According to HSE06 hybrid DFT, orthorhombic Sr₃PbTe₄ (space group Pmmm) has a calculated bandgap of 2.18 eV.
According to r2SCAN+rVV10, orthorhombic CsCdCmSe₃ (space group Cmcm) has a Cs 5p PDOS per atom integrated over occupied states of 6.0, an occupied Cs 5p band centre relative to the VBM of -7.88 eV, a Cd 4d PDOS per atom integrated over occupied states of 10, an occupied Cd 4d band centre relative to the VBM of -8.06 eV, an occupation number n_6d per Cm atom of 1.9 and an occupation number n_5f per Cm atom of 7.2.
At the r2SCAN meta-GGA level, the 193Ir Mössbauer resonance in monoclinic Y₂IrGe (space group P2₁/m) shows an Ir IS vs. Ir metal of 1.75 mm/s.
At the r2SCAN+U+rVV10 level, monoclinic CsCoBr₃ (space group C2/m) shows a conduction-band effective mass of 27.00 m_e.
According to r2SCAN meta-GGA, tetragonal Nb₄Zn₅ (space group I4/mmm) has a Nb 4d PDOS per atom integrated over occupied states of 4.6, an occupied Nb 4d band centre relative to E_F of -1.83 eV, a Zn 3d PDOS per atom integrated over occupied states of 9.9 and an occupied Zn 3d band centre relative to E_F of -7.19 eV.
At the r2SCAN+U level, monoclinic CoGaF₅ (space group C2/c) shows an electron effective mass at 5° from the normal to the ab plane of 4.5 m_e, an electron effective mass along b of 4.7 m_e and an electron effective mass along a direction 5° from [100] of 5.5 m_e.
At the r2SCAN+rVV10 level, trigonal Sc₅Te₆ (space group P3̄m1) shows an average volume of scandium atoms by Bader partitioning of 12.2 Å³ and an average volume of tellurium atoms by Bader partitioning of 39.7 Å³.
According to r2SCAN+rVV10, monoclinic C₉H₈ClCoN₃O₃ (space group Cc) has a conduction-band effective mass of 10.00 m_e.
According to r2SCAN shifted to the HSE06 gap, rhombohedral Sr₆CaZr(BO₃)₆ (space group R3̄) has an index of refraction at 589 nm for light polarized perpendicular to the c-axis of 1.73 and a RI at 589 nm (along c) of 1.74.
At the r2SCAN meta-GGA level, orthorhombic MnFe₃Al₂ (space group Cmmm) shows a density of states at the Fermi level of 0.47 per eV per atom.
According to r2SCAN meta-GGA, cubic CaLaPdPt (space group F4̄3m) has an unscreened Drude plasma energy of 5.03 eV, a lowest plasmon excitation energy of 10.33 eV, a solar-weighted absorptance of an optically thick sample of 46 %, a fraction of daylight transmitted by a 10-nm-thick film of 31 % and an average imaginary part of the interband relative permittivity (800–2500 nm) of 13.
At the r2SCAN meta-GGA level, cubic MgNi₁₀P₃ (space group Fm3̄m) shows a volume-normalized absorption cross section of a small nanosphere in water (400–700 nm) of 18 μm²/μm³ and a volume-normalized absorption cross section of a small nanosphere in water (700–1350 nm) of 4.4 μm²/μm³.